Task: estimate the DFT-PBE result for the TiNbMo2(010) surface [No. 44] (film thickness 8.8 Å) (remark: doubtful: it includes the strain energy of another functional's geometry).
Answer: E_surf 2.37 J/m^2

Task: estimate the DFT (LDA) result for a neutral F vacancy (next to 3 Li and 3 Na) in Na2LiF3 [P-3m1] (24-atom cell, from the pure elements) (remark: doubtful: it includes the strain energy of another functional's geometry).
Answer: formation enthalpy 6.74 eV

Q: What does DFT-PBE give for the PbCdSeTe(11-20) surface [No. 160] (film thickness 4.4 Å)?
A: The computed smallest direct gap is 2.179 eV.

Q: What does DFT-PBEsol give for the (11-20) surface of wurtzite SiGe [P63mc] (9.9 Å film, hydrogen-capped)?
A: The EA is 3.32 eV.

Q: What does DFT-HSE06 give for the GeSi2N4(100) surface [No. 11] (film thickness 13.5 Å)?
A: The ionization potential (IP) is 7.51 eV.

Task: estimate the HSE06@PBE result for the Si3Ge2C3(110) surface [No. 42] (film thickness 9.5 Å).
Answer: computed E_g 0.42 eV

Task: estimate the revPBE result for the BaSrO2(110) surface [No. 123] (film thickness 5.4 Å).
Answer: E_surf 0.36 J/m^2

Task: estimate the DFT (LDA) result for the KTiPBr(11-20) surface [No. 160] (film thickness 5.7 Å) (remark: doubtful: the cells may differ in a second way, such as a distortion that only some of them made, so their differences needn't come from the stated change).
Answer: magnetic moment 0.08 μ_B/atom